Computed values

- protolytic elimination of HI from SiH2I2 + CH3C(O)OH to form SiH2IOC(CH3)(O) in the gas phase: CCSD(T)//ωB97X-D3(BJ) (remark: the same calculation in ωB97M-V missed its lab check on activation energies; its basis overbinds saddles with such heavy atoms, so the barrier is probably too low) Δ‡H at 298 K (singlet PES, referenced to separated reactants) 49.3 kJ/mol